DFT results

Compound  Space group  System  Theory  Result
rhombohedral Ca$_3$Y$_2$Te$_6$  R$\bar{3}$m  -  DFT (r2SCAN)  r2SCAN high-frequency relative permittivity 6.84
rhombohedral Ag$_2$AlCrO$_4$  R$\bar{3}$m  -  r2SCAN+U  ferromagnetic stabilization energy at fixed geometry -26.4 meV per magnetic atom; Δ(E$_{AFM}$ − E$_{FM}$) per +1% volumetric strain 4.36 meV per magnetic atom; relative volume excess of the ferromagnetic state over the antiparallel spin state 0.46 %; ferromagnetic moment size normalised to that in the antiparallel configuration 1.02; −Δ(E$_{FM}$ − E$_{AFM}$)/(E$_{FM}$ − E$_{AFM}$) for a 1% volume increase 16.5 %; energy difference E$_{FM}$ − E$_{AFM}$ at the same geometry 26 meV per magnetic atom
Cs2CoSe2  Ibam  -  r2SCAN+rVV10  heat of formation -1.02 eV per atom
Cs2Pd3Te4  Fmmm  -  DFT (r2SCAN)  crystallographic density D$_x$ 5.85 g cm⁻³; cohesive energy 3.30 eV per atom
TlAlBr4  Pnna  -  r2SCAN+rVV10  volume per atom 32.9 Å3/atom
monoclinic Ho$_4$In$_2$O$_9$  C2/m  -  DFT (r2SCAN)  volume per atom 13.1 Å3/atom
orthorhombic BaFe$_2$O$_3$  Imm2  -  r2SCAN+U  volume per atom 13.6 Å3/atom
tetragonal NbBO$_4$  I4$_1$/amd  -  PET-MAD, Reuss's bound at 300 K (on a structure that the potential relaxed and DFT didn't)  MLFF Reuss bound on the bulk modulus at T = 300 K 244 GPa
BiThOF5  P21/m  -  DFT (r2SCAN)  crystallographic density D$_x$ 6.99 g cm⁻³; energy above the lowest-energy combination of other phases 48 meV per atom; cohesive energy 5.39 eV per atom
α-copper(II) orthovanadate  -  element: Li  DFT (r2SCAN)  average binding energy of interstitial Li 2.98 eV per atom; average Li insertion potential vs. Li metal 2.98 V; volume increase of the Li-filled structure relative to the unfilled host 10.5 %; lithium uptake in atoms per formula unit 2; ΔE vs. competing phases (Li-filled host) 17 meV per atom
Li2FeSiO4  P21  -  r2SCAN+U  heat of formation -2.47 eV per atom
orthorhombic BaLu$_2$ThO$_6$  Pmc2$_1$  -  hybrid DFT (HSE06)  net magnetization 0.00 μ_B/atom
CaRh2As2  I4/mmm  -  DFT (r2SCAN)  shear modulus μ 38 GPa; E-modulus 102 GPa
Re3BC  P63mc  -  DFT (r2SCAN)  shear modulus μ 259 GPa; E-modulus 640 GPa
monoclinic ScHfSe$_4$  P2/m  -  r2SCAN+rVV10  volume per atom 24.7 Å3/atom
La2NiMnO6  Fm-3m  -  r2SCAN+U  crystallographic density D$_x$ 7.05 g cm⁻³; energy above the lowest-energy combination of other phases 33 meV per atom
C4H6S4  P-1  -  r2SCAN+D4  net magnetization 0.00 μ_B/atom
tetragonal UAu$_2$Bi$_7$  P4/nmm  -  DFT (r2SCAN)  crystallographic density D$_x$ 11.47 g cm⁻³; energy above the lowest-energy combination of other phases 80 meV per atom; cohesive energy 2.89 eV per atom; DOS at the Fermi level 0.33 per eV per atom
orthorhombic Rb$_2$YbF$_4$  Cmce  -  DFT (r2SCAN)  heat of formation -3.37 eV per atom
monoclinic NaBeSbF$_6$  P2$_1$  -  hybrid DFT (HSE06)  computed band gap 6.78 eV
monoclinic Y$_3$SbSe$_6$  Pm  -  r2SCAN+rVV10  net magnetization 0.00 μ_B/atom
hexagonal LaNiGa  P$\bar{6}$2m  -  DFT (r2SCAN)  shear modulus μ 31 GPa; E-modulus 83 GPa
LiBaSb  Amm2  -  HSEsol  computed band gap 0.54 eV
Na2YbCdSb2  Pmc21  -  r2SCAN+rVV10  volume per atom 27.0 Å3/atom